First-principles data

## P-4m2 AlGaAs<sub>2</sub>(100) [zincblende (110)] on R-3m Ba<sub>3</sub>P<sub>2</sub>O<sub>8</sub>(0001)
r²SCAN+rVV10 results
work of interfacial separation: 0.22 J/m^2
shortest distance across the interface: 3.46 Å
interfacial dipole: 0.36 eV

## Sn(100) on ZnWO4(010) (wolframite structure)
r²SCAN+rVV10 results
remark: this method failed a lab check: a work of adhesion's change between two substrates
work of separation (WoS): 0.46 J/m^2
effective work of adhesion min(W<sub>sep</sub>, 2γ_metal): 0.46 J/m^2
contact angle (CA): 103 degrees

## I4<sub>1</sub>/amd YSi<sub>2</sub>(001) on P4/nmm TmOI(001)
r²SCAN+rVV10 results
remark: this method failed a lab check: work of separation
work of interfacial separation: 0.34 J/m^2

## P-4m2 AlInP<sub>2</sub>(100) [zincblende (110)] on I-42d ZnSnP<sub>2</sub>(110)
r²SCAN+rVV10 results
work of separation (WoS): 2.05 J/m^2
minimum film–substrate interatomic distance: 2.35 Å
interfacial dipole: -0.01 eV

## V-terminated V<sub>3</sub>Si(001) covered by Pb(111)
r²SCAN+rVV10 results
work of separation (WoS): 2.11 J/m^2
effective work of adhesion min(W<sub>sep</sub>, 2γ_metal): 0.93 J/m^2
contact angle (CA): 0 degrees
interfacial distance: 1.68 Å

## I41/amd ThSiO4(100) on Fm-3m KBr(110)
r²SCAN+rVV10 results
work of interfacial separation: 0.90 J/m^2
shortest distance across the interface: 2.44 Å
interfacial dipole: 1.20 eV

## C2/m TaAs<sub>2</sub>(20-1) on P-4m2 AlInP<sub>2</sub>(100) [zincblende (110)]
r²SCAN+rVV10 results
remark: this method failed a lab check: work of separation
work of interfacial separation: 1.17 J/m^2

## I-4 InPS<sub>4</sub>(100) on Fmmm Rb<sub>2</sub>P<sub>3</sub>(011)
r²SCAN+rVV10 results
work of interfacial separation: 0.48 J/m^2
shortest distance across the interface: 2.61 Å
interfacial dipole: 2.29 eV

## Fm-3m Al(110) on Pnma Ca3AsN(100)
r²SCAN+rVV10 results
remark: this method failed a lab check: work of separation
work of interfacial separation: 1.62 J/m^2

## P4/mbm Ta<sub>3</sub>B<sub>2</sub>(100) on P-6m2 NbN(10-10)
r²SCAN+rVV10 results
work of interfacial separation: 3.70 J/m^2
shortest distance across the interface: 1.96 Å
junction contact potential: -1.28 eV

## Pm-3m MgAg(100) on P4/nmm PaAs<sub>2</sub>(001)
r²SCAN+rVV10 results
work of interfacial separation: 1.46 J/m^2
shortest distance across the interface: 2.52 Å
junction contact potential: -0.49 eV

## Immm Na<sub>2</sub>PtO<sub>2</sub>(011) on P6<sub>3</sub>mc BeO(10-10)
r²SCAN+rVV10 results
work of interfacial separation: 0.76 J/m^2
shortest distance across the interface: 1.65 Å
interfacial dipole: -1.83 eV

## P4<sub>2</sub>/mnm V<sub>8</sub>N(100) on Pm-3m PrHg(100)
r²SCAN+rVV10 results
work of interfacial separation: 2.92 J/m^2
shortest distance across the interface: 2.82 Å
junction contact potential: 1.83 eV

## P6<sub>3</sub>/mmc Nb<sub>4</sub>AlC<sub>3</sub>(0001) on P2<sub>1</sub>/c Ag<sub>2</sub>SiS<sub>3</sub>(001)
r²SCAN+rVV10 results
remark: this method failed a lab check: work of separation
work of interfacial separation: 2.35 J/m^2

## P6<sub>3</sub>/mmc BaAgSb(10-12) on C2/c Nb<sub>2</sub>O<sub>5</sub>(001)
r²SCAN+rVV10 results
work of interfacial separation: 1.25 J/m^2
shortest distance across the interface: 2.64 Å
interfacial dipole: -1.56 eV

## Fm-3m ThN(100) on I4/mcm Fe<sub>2</sub>B(001)
r²SCAN+rVV10 results
work of interfacial separation: 4.18 J/m^2
shortest distance across the interface: 1.53 Å
junction contact potential: -2.97 eV